Simulation summary

GGA-PBEsol predicts that neutral Ge_I (next to 2 Ge) in Cs₂GeI₄ (I4/mmm, no. 139) (35-atom cell) has a net μ_spin per cell of 1 μB and a largest atomic spin magnetic moment of 0.343 μB.
GGA-PBEsol predicts that Br_Zn (site 1 of 2) in β-zinc diphosphide (1 in 16) (remark: doubtful) has a net μ_spin per cell of 0.351 μB and a largest atomic spin magnetic moment of 0.048 μB.
GGA-PBEsol gives Lu_Gd in RbGd₂CuS₄ (Cmcm, no. 63) (25% Lu) a net μ_spin per cell of 21 μB and a largest atomic spin magnetic moment of 6.900 μB.
BEEF-vdW gives neutral V_Ca in calcium hexafluorozirconate (CaZrF₆) (Cmme, no. 67) (32-atom cell) a net μ_spin per cell of 2 μB and a largest atomic spin magnetic moment of 0.422 μB.
GGA-PBEsol predicts that Ir substituting for Si in Si2CN4 (Aea2) (12.5% Ir) has a net μ_spin per cell of 1 μB and a largest atomic spin magnetic moment of 0.352 μB.
rVV10 gives neutral Oᵢ in iron(III) oxybromide (FeOBr) (P2/c, no. 13) (24-atom cell) a net μ_spin per cell of 0.000 μB and a largest atomic spin magnetic moment of 3.498 μB.
r2SCAN meta-GGA predicts that neutral V_P (next to 1 B) in Ga₃Al₂B₃P₈ (P222, no. 16) (32-atom cell) has a net μ_spin per cell of 0.994 μB and a largest atomic spin magnetic moment of 0.159 μB.
EV93 gives Rh_Ti in rutile titania (P4₂/mnm, no. 136) (1 in 16) a net μ_spin per cell of 0.999 μB and a largest atomic spin magnetic moment of 0.565 μB.
r2SCAN meta-GGA gives Rh_Fe in LiLa₂FeO₆ (R-3, no. 148) (1 in 4) (remark: not the ground state) a net μ_spin per cell of 11 μB and a largest atomic spin magnetic moment of 2.457 μB.
r2SCAN meta-GGA gives Cl substituting for O (site 1 of 2) in Na5NpO6 (C2/m) (1 in 18) a net μ_spin per cell of 1 μB and a largest atomic spin magnetic moment of 0.986 μB.
DFT-LDA gives Cl_S (site 1 of 3) in BaCaGeS₄ (P2₁/m, no. 11) (1 in 16) a net μ_spin per cell of 1 μB and a largest atomic spin magnetic moment of 0.239 μB.
r2SCAN meta-GGA predicts that Rh_Co in MgLa₂CoO₆ (R-3, no. 148) (1 in 4) has a net μ_spin per cell of 4 μB and a largest atomic spin magnetic moment of 0.782 μB.